DFT results

When the (100) surface of YNiGe2 (Cmcm) (10.1 Å film) is calculated with r²SCAN+rVV10 (remark: doubtful: it includes the strain energy of another functional's geometry), the surface energy is 1.55 J/m². When the (11-20) facet of rhombohedral MgPt<sub>2</sub>Zn<sub>2</sub>Ga<sub>2</sub> (R-3m) (6.5 Å thick film) is calculated with BEEF-vdW (remark: doubtful: it includes the strain energy of another functional's geometry), the surface energy is 0.92 J/m². We ran DFT-PBEsol on the (100) facet of tetragonal MgPtGa<sub>3</sub> (I4mm) (3.8 Å thick film) and found that its surface energy is 0.98 J/m². We ran DFT-PBEsol on the (001) facet of tetragonal HfNi<sub>4</sub>P<sub>2</sub> (P4<sub>2</sub>/mnm) (5.3 Å thick film) and found that its surface energy is 2.31 J/m². We ran DFT-HSE06 on the (10-10) facet of trigonal Co<sub>2</sub>Ni<sub>2</sub>Cu (P-3m1) (4.3 Å thick film) (remark: doubtful: it includes the strain energy of another functional's geometry) and found that its surface energy is 1.87 J/m². We ran r²SCAN+D3(BJ) on the (110) facet of tetragonal Ta<sub>2</sub>Ru (P4/mmm) (4.5 Å thick film) and found that its surface energy is 2.97 J/m². When the (010) facet of monoclinic La<sub>6</sub>PS<sub>5</sub> (C2/m) (12.4 Å thick film) is calculated with PET-MAD-S 1.6 (machine-learned potential), the surface energy is 1.08 J/m². When the (11-20) facet of hexagonal MoAs (molybdenum monoarsenide) (P-6m2) (8.3 Å thick film) is calculated with DFT-HSE06 (remark: doubtful: it includes the strain energy of another functional's geometry), the surface energy is 2.20 J/m².